r2SCAN meta-GGA predicts that a Zn atom (bonded to 4 O at 1.93 to 2.00 Å) in amorphous oxide of Ga and Zn in the atomic ratio 1:1 (defect-free, quenched sample 1) (remark: such values missed their lab check; a learned potential made the glass; the sign means little, as η is near 1) has a QCC C_Q for Zn-67 of 7.3 MHz and an asymmetry parameter of the nuclear quadrupole interaction of 0.92. r²SCAN with semicore states predicts that a Zn atom (bonded to 4 O at 1.93 to 2.02 Å) in amorphous InGaZnO_x (In/Ga/Zn molar ratio 4/2/3) (defect-free, quenched sample 3) (remark: such values missed their lab check; a learned potential made the glass) has a QCC C_Q for Zn-67 of 35.7 MHz. LAK on r²SCAN geometries predicts that a Zn atom (bonded to 5 O; 2.32 Å from the defect) at interstitial H (charge +1; as a hydroxyl; nearest metals Zn at 2.3 Å, Zn at 2.4 Å, Ga at 2.5 Å, Zn at 2.5 Å and Zn at 2.6 Å) in amorphous oxide of Ga and Zn in the atomic ratio 1:2 (remark: such values missed their lab check; a learned potential made the glass) has a QCC C_Q for Zn-67 of -15.2 MHz. r2SCAN meta-GGA predicts that a Zn atom (bonded to 4 O; 3.89 Å from the defect) (the higher in coupling of 2 such) at interstitial H (charge +1; as a hydroxyl; nearest metals Zn at 2.6 Å, Zn at 2.7 Å, Zn at 2.8 Å, Zn at 3.0 Å and Zn at 3.0 Å) in amorphous oxide of Ga and Zn in the atomic ratio 1:5 (remark: such values missed their lab check; a learned potential made the glass; includes a lasting rearrangement of the glass) has a QCC C_Q for Zn-67 of 17.6 MHz and an asymmetry parameter of the nuclear quadrupole interaction of 0.52. LAK on r²SCAN geometries gives a Zn atom (bonded to 4 O at 1.97 to 2.04 Å) in amorphous InGaZnO_x (In/Ga/Zn molar ratio 1/3/2) (defect-free, quenched sample 7) (remark: such values missed their lab check; a learned potential made the glass) a QCC C_Q for Zn-67 of 40.6 MHz. LAK on r²SCAN geometries predicts that a Zn atom (bonded to 4 O; 2.59 Å from the defect) at interstitial H (charge -1; as a hydroxyl; nearest metals Zn at 2.6 Å, In at 2.7 Å, In at 2.7 Å, In at 2.8 Å and Zn at 3.0 Å) in amorphous InGaZnO_x (In/Ga/Zn molar ratio 2/1/2) (remark: such values missed their lab check; a learned potential made the glass; metals trap two of the electrons, and in HSE06 such forms are almost never as stable as charge +1; includes a lasting rearrangement of the glass) has a QCC C_Q for Zn-67 of -18.9 MHz. r²SCAN with semicore states predicts that a Zn atom (bonded to 4 O at 1.93 to 2.01 Å) in amorphous InGaZnO_x (In/Ga/Zn molar ratio 3/1/1) (defect-free, quenched sample 2) (remark: such values missed their lab check; a learned potential made the glass) has a QCC C_Q for Zn-67 of 23.6 MHz. HSE06 on r²SCAN geometries predicts that a Zn atom (bonded to 4 O; 3.35 Å from the defect) at an O vacancy holding two H (charge +2; as one H on metal and a hydroxyl; the missing O was bonded to 1 In and 2 Ga; nearest metals Ga at 1.7 Å, In at 2.2 Å, Ga at 2.5 Å, Zn at 3.0 Å and Ga at 3.5 Å) in low-density non-crystalline InGaZnO4 (mass density 5.53 g/cm³) (remark: such values missed their lab check; a learned potential made the glass) has a QCC C_Q for Zn-67 of -11.9 MHz. r²SCAN with semicore states predicts that a Zn atom (bonded to 4 O at 1.93 to 2.08 Å) in amorphous InGaZnO_x (In/Ga/Zn molar ratio 2/2/1) (defect-free, quenched sample 7) (remark: such values missed their lab check; a learned potential made the glass) has a QCC C_Q for Zn-67 of 16.5 MHz. HSE06 on r²SCAN geometries predicts that a Zn atom (bonded to 4 O; 3.42 Å from the defect) at an O vacancy (charge 0; the missing O was bonded to 1 Ga and 2 Zn; nearest metals Zn at 1.5 Å, Ga at 1.6 Å, Zn at 1.8 Å, Zn at 3.4 Å and In at 3.6 Å) in amorphous InGaZnO_x (In/Ga/Zn molar ratio 1/1/4) (remark: such values missed their lab check; a learned potential made the glass) has a QCC C_Q for Zn-67 of -13.8 MHz. LAK on r²SCAN geometries predicts that a Zn atom (bonded to 4 O at 1.92 to 2.06 Å) in amorphous InGaZnO_x (In/Ga/Zn molar ratio 2/1/1) (defect-free, quenched sample 6) (remark: such values missed their lab check; a learned potential made the glass) has a QCC C_Q for Zn-67 of 13.7 MHz. HSE06 on r²SCAN geometries gives a Zn atom (bonded to 4 O; 3.97 Å from the defect) at interstitial H (charge +1; as a hydroxyl; nearest metals Zn at 2.4 Å, Zn at 2.6 Å, In at 2.6 Å, In at 2.8 Å and In at 3.0 Å) in amorphous In-Zn oxide (In:Zn = 1:1) (remark: such values missed their lab check; a learned potential made the glass) a QCC C_Q for Zn-67 of 16.9 MHz. LAK on r²SCAN geometries predicts that a Zn atom (bonded to 4 O; 2.87 Å from the defect) at an O vacancy holding one H (charge +1; as H on metal; the missing O was bonded to 1 In, 1 Ga and 2 Zn; nearest metals Zn at 1.6 Å, In at 2.0 Å, Ga at 2.5 Å, Zn at 3.1 Å and Zn at 3.3 Å) in amorphous In-Ga-Zn oxide (In:Ga:Zn = 1:1:2) (remark: such values missed their lab check; a learned potential made the glass; includes a lasting rearrangement of the glass) has a QCC C_Q for Zn-67 of -34.8 MHz. r²SCAN with semicore states predicts that a Zn atom (bonded to 4 O at 1.91 to 2.04 Å) in amorphous InGaZnO_x (In/Ga/Zn molar ratio 1/4/1) (defect-free, quenched sample 2) (remark: such values missed their lab check; a learned potential made the glass) has a QCC C_Q for Zn-67 of 26.6 MHz. HSE06 on r²SCAN geometries gives a Zn atom (bonded to 3 O at 1.90 to 1.92 Å) in amorphous InGaZnO_x (In/Ga/Zn molar ratio 4/1/1) (defect-free, quenched sample 2) (remark: such values missed their lab check; a learned potential made the glass) a QCC C_Q for Zn-67 of 51.1 MHz. r2SCAN meta-GGA predicts that a Zn atom (bonded to 4 O; 2.14 Å from the defect) at an O vacancy (charge 0; the missing O was bonded to 1 In, 1 Ga and 2 Zn; nearest metals Ga at 1.5 Å, In at 2.0 Å, Zn at 2.1 Å, Zn at 2.8 Å and Zn at 2.9 Å) in amorphous In-Ga-Zn oxide (In:Ga:Zn = 5:1:6) (remark: such values missed their lab check; a learned potential made the glass; the sign means little, as η is near 1) has a QCC C_Q for Zn-67 of -20.2 MHz and an asymmetry parameter of the nuclear quadrupole interaction of 0.99.